Simulation summary

crystal	symmetry	case	theory	remark	result	experiment
tetragonal CaSrTi2O6	No. 123	with the lattice vectors of CaSrHf2O6	mBJ	doubtful	hole mass (harmonic mean over directions) 1.642 m_e	-
1:2 ordered perovskite barium magnesium niobate	-	at 5 GPa	PBEsol	doubtful	hole mass (harmonic mean over directions) 1.202 m_e	-
hexagonal SnO2 (tin dioxide)	No. 180	-	TPSS	doubtful	hole mass (harmonic mean over directions) 6.641 m_e	-
cubic perovskite calcium titanate	-	-	r²SCAN	doubtful	hole mass (harmonic mean over directions) 1.166 m_e	-
K2BaSi4	Ima2	-	PBE	-	hole mass (harmonic mean over directions) 1.065 m_e	-
rhombohedral ScGaO3	No. 161	with the lattice vectors of InGaO3	PBEsol	doubtful	hole mass (harmonic mean over directions) 0.923 m_e	-
orthorhombic MgGeN2	Pna21	-	PBE	-	hole mass (harmonic mean over directions) 0.564 m_e	-
antifluorite beryllium carbide	-	-2.25% [111] uniaxial strain, lateral dimensions fixed	r²SCAN	-	hole mass (harmonic mean over directions) 0.296 m_e; energy relative to the unstrained cell 5.550 meV/atom; uniaxial stress, positive in tension -12.15 GPa	-
rhombohedral KNbO3	R3m	+2% uniaxial strain along [11-20]	PBEsol	doubtful	hole mass (harmonic mean over directions) 1.528 m_e	-
triclinic Zn4Sn2SiGeN8	No. 1	(001) biaxial strain, ε = -2%	r²SCAN	-	hole mass (harmonic mean over directions) 0.502 m_e	-
monoclinic ZrCl4 (zirconium tetrachloride)	No. 13	-	LDA	doubtful	hole mass (harmonic mean over directions) 1.354 m_e	-
ZnSnBr6	-	two-dimensional crystal, biaxial in-plane strain ε = +2%	RPBE+D3	doubtful: the differences between the cells may be largely numerical noise or rounding	hole mass (harmonic mean over directions) 2.335 m_e	-
ZrGeO4	P4/nbm	-	PBE	doubtful	hole mass (harmonic mean over directions) 2.051 m_e	-
rhombohedral BaAl2TiO6	No. 155	-	PBEsol	doubtful	hole mass (harmonic mean over directions) 0.969 m_e	-
trigonal GaAlBN3	No. 156	at 5 GPa	PBE	-	hole mass (harmonic mean over directions) 0.586 m_e	-
Ba2BiTaO6	R-3	-3% biaxial strain in the (0001) plane	r²SCAN	-	hole mass (harmonic mean over directions) 0.391 m_e	-
tetragonal Sr2TiSnO6	No. 87	-	PBEsol	doubtful	hole mass (harmonic mean over directions) 1.780 m_e	-
rhombohedral TiSiC2	No. 160	uniaxially strained by +0.8% along [0001]	PBEsol	doubtful	hole mass (harmonic mean over directions) 1.370 m_e	-
LaScO3	I4/mcm	-	PBEsol	-	hole mass (harmonic mean over directions) 0.768 m_e	-
trigonal PbMgSeTe	No. 156	-	PBE	-	hole mass (harmonic mean over directions) 0.509 m_e	-
trigonal TiGeSi2O8	No. 156	at 5 GPa	PBEsol	-	hole mass (harmonic mean over directions) 1.852 m_e	-
GeSi4	R3m	+1% uniaxial strain along [0001]	PBEsol	-	hole mass (harmonic mean over directions) 0.187 m_e; energy relative to the unstrained cell 1.114 meV/atom; uniaxial stress, positive in tension 1.732 GPa	-
trigonal Se (selenium)	No. 152	-	PBE	-	hole mass (harmonic mean over directions) 0.223 m_e	hole mass = 1.4 m_e (trigonal, density-of-states)
triclinic Si2As3PO14	No. 1	-	PBEsol	-	hole mass (harmonic mean over directions) 2.330 m_e	-
monoclinic Mg3CdZn2O6	No. 8	(001)-plane biaxial strain: +2%, cell clamped out of plane	PBE	doubtful	hole mass (harmonic mean over directions) 0.955 m_e	-
trigonal ordered Hg0.25Zn0.75Te	No. 156	-	PBE	-	hole mass (harmonic mean over directions) 0.195 m_e	-
trigonal Be2Zn2SeSTe2	No. 156	-	PBEsol	-	hole mass (harmonic mean over directions) 0.295 m_e	-
trigonal MgSiN2 (magnesium silicon nitride)	No. 156	with the lattice vectors of MgGeN2	PBE+D3(BJ)	doubtful	hole mass (harmonic mean over directions) 0.881 m_e	-
Rb2LiSbI6	Fm-3m	-	LDA	doubtful	hole mass (harmonic mean over directions) 0.751 m_e	-
tetragonal CsN3 (cesium azide)	No. 123	-	PBEsol	-	hole mass (harmonic mean over directions) 2.037 m_e; shear modulus (Hill average) 5.41 GPa; Young's modulus (Hill average) 14.76 GPa; elastic constant C11 29.38 GPa; elastic constant C12 8.18 GPa	-
hexagonal In2BN3	No. 186	-	r²SCAN	-	hole mass (harmonic mean over directions) 0.247 m_e	-
alpha-quartz silica	-	(0001)-plane biaxial strain: +1%, cell clamped out of plane	PBEsol	doubtful	hole mass (harmonic mean over directions) 3.320 m_e	-